When breakdown of CH2C(CH2)CO already adsorbed on ruthenium (10-11) into CH2CCH2* and CO* is calculated with r²SCAN+rVV10//rev-vdW-DF2 (remark: not checked against measurements), the reaction energy (each species adsorbed separately) is -0.66 eV.
When the reaction MoCl4* + AlH2* → AlH2Cl* + MoCl3* on Mo(110) is calculated with r²SCAN+rVV10//rev-vdW-DF2 (remark: this method puts whole depositions too far uphill), the reaction energy (each species adsorbed separately) is 0.45 eV.